{"formula": "ZnPt4La", "sg": "P-6m2", "xc": "HSE06", "DOS near E_F (about ±0.2 eV) [states/eV per atom]": 0.462}
{"formula": "CdCaSe2", "sg": "P4/mmm", "xc": "rev-vdW-DF2", "DOS near E_F (about ±0.2 eV) [states/eV per atom]": 0.174, "mean Fermi speed [10⁵ m/s]": 3.199}
{"formula": "GaPt", "sg": "P63/mmc", "xc": "r²SCAN", "DOS near E_F (about ±0.2 eV) [states/eV per atom]": 0.227, "free-carrier plasma energy averaged over all directions [eV]": 7.063, "Drude ħω_p (ab-plane component) [eV]": 7.986, "Drude ħω_p (c-axis component) [eV]": 4.702, "directionally averaged resistivity–mean free path product [10⁻¹⁶ Ω m²]": 12.03, "resistivity–mean free path product in the basal plane [10⁻¹⁶ Ω m²]": 9.441}
{"formula": "SnSi2", "sg": "Imma", "case": "under an applied pressure of 0.5 GPa", "xc": "revTPSS", "DOS near E_F (about ±0.2 eV) [states/eV per atom]": 0.119}
{"formula": "TaW2TiSi4", "sg": "Pmm2", "xc": "MS2", "remark": "doubtful", "DOS near E_F (about ±0.2 eV) [states/eV per atom]": 0.399}
{"formula": "GaPdNb6", "sg": "Pm-3", "xc": "HSE06", "DOS near E_F (about ±0.2 eV) [states/eV per atom]": 1.254}
{"formula": "SnAg4Au", "sg": "C2/m", "xc": "GAM", "DOS near E_F (about ±0.2 eV) [states/eV per atom]": 0.280}
{"formula": "AlMoNbTi", "sg": "P4mm", "xc": "LAK", "DOS near E_F (about ±0.2 eV) [states/eV per atom]": 0.469, "mean Fermi speed [10⁵ m/s]": 2.813}